DFT results

Q: What does r2SCAN give for SrNi2Ge2 in I4/mmm, No. 139?
A: The intrinsic resistivity at 300 K is 39.0 μΩ cm.

Task: estimate the r2SCAN result for Dy3NiAlS7 in P63, No. 173 (absolute temperature 300 K).
Answer: size of cubic forces relative to harmonic forces in per cent for classical thermal motion 18, four-phonon percentage of the total scattering rate of heat-carrying phonons 6 and tunnelling contribution as a percentage of thermal conductivity 11

Task: estimate the r2SCAN result for PrSF in P4/nmm.
Answer: F_vib including zero-point energy at 50 K 39 meV atom⁻¹, F_vib including zero-point energy at 100 K 36 meV atom⁻¹, F_vib including zero-point energy at 200 K 22 meV atom⁻¹, F_vib including zero-point energy at 298 K -3 meV atom⁻¹, F_vib including zero-point energy at 600 K -119 meV atom⁻¹ and F_vib including zero-point energy at 1000 K -333 meV atom⁻¹

Task: estimate the r2SCAN result for YSiBO5 in P31, No. 144.
Answer: average on-site force constant of Y 188 N/m, average on-site force constant of Si 766 N/m, average on-site force constant of B 512 N/m and average on-site force constant of O 355 N/m

Task: estimate the r2SCAN result for orthorhombic-I HfO2 in Pbca.
Answer: F_vib including zero-point energy at 50 K 68 meV atom⁻¹, F_vib including zero-point energy at 100 K 67 meV atom⁻¹, F_vib including zero-point energy at 200 K 59 meV atom⁻¹, F_vib including zero-point energy at 298 K 43 meV atom⁻¹, F_vib including zero-point energy at 600 K -40 meV atom⁻¹ and F_vib including zero-point energy at 1000 K -205 meV atom⁻¹

Q: What does r2SCAN give for LaGaOS2 in Pbcm, No. 57?
A: The rms vibrational amplitude of lanthanum along a single axis at T = 298 K is 0.087 angstrom, the rms vibrational amplitude of gallium along a single axis at T = 298 K is 0.080 angstrom, the rms vibrational amplitude of oxygen along a single axis at T = 298 K is 0.083 angstrom and the rms vibrational amplitude of sulfur along a single axis at T = 298 K is 0.092 angstrom.

Q: What does r²SCAN+U and HSE06 give for Sr2V3O9 in Cc, No. 9?
A: The maximum TSM electromechanical coupling k² is 1.9 %, the largest effective e_31 of a substrate-clamped film is 0.32 C/m2 and the max. energy harvesting FoM is 0.73 GPa.

Task: estimate the r2SCAN result for CoAs in Pnma.
Answer: centroid of the Co-projected phonon DOS 196 1/cm and centroid of the As-projected phonon DOS 195 1/cm